Calculated properties

When an In atom (with a share of the trapped electrons; neighbours O at 2.06, 2.28, 2.43 and 2.48 Å; nearest metal Ga at 2.70 Å; 1.53 Å from the defect) at an O vacancy (charge 0; the missing O was bonded to 1 In and 2 Ga; nearest metals Ga at 1.5 Å, In at 1.5 Å, Ga at 2.5 Å, Ga at 3.3 Å and In at 3.4 Å) in amorphous In-Ga-O with In:Ga = 1:2 is calculated with HSE06 on r²SCAN geometries (remark: such values missed their lab check, which had only other elements; a learned potential made the glass), the ¹¹⁵In C_Q is -408 MHz and the EFG tensor asymmetry is 0.59.
When an In atom (bonded to 7 O; to 6 O without the defect; 3.81 Å from the defect) at an O vacancy holding two H (charge 0; as two H on metals; the missing O was bonded to 1 Ga and 3 Zn; nearest metals Zn at 1.9 Å, Zn at 2.0 Å, Zn at 2.5 Å, Ga at 3.2 Å and Zn at 3.3 Å) in amorphous phase of In-Ga-Zn-O with 2:1:3 cation stoichiometry is calculated with r²SCAN (remark: such values missed their lab check, which had only other elements; a learned potential made the glass), the ¹¹⁵In C_Q is -212 MHz and the EFG tensor asymmetry is 0.59.
We ran LAK on r²SCAN geometries on an In atom (bonded to 5 O; 3.77 Å from the defect) (the lower in coupling of 2 such) at interstitial H (charge -1; as H on metal; nearest metals Ga at 1.6 Å, In at 2.0 Å, Zn at 3.0 Å, Ga at 3.1 Å and In at 3.5 Å) in amorphous phase of In-Ga-Zn-O with 2:3:1 cation stoichiometry (remark: such values missed their lab check, which had only other elements; a learned potential made the glass; usually not the lowest form at this charge; includes a lasting rearrangement of the glass) and found that its ¹¹⁵In C_Q is -160 MHz.
When an In atom (bonded to 6 O at 2.11 to 2.58 Å) in amorphous form of In2O3 (melt-quench model no. 5, without defects) is calculated with HSE06 on r²SCAN geometries (remark: such values missed their lab check, which had only other elements; a learned potential made the glass), the ¹¹⁵In C_Q is 226 MHz.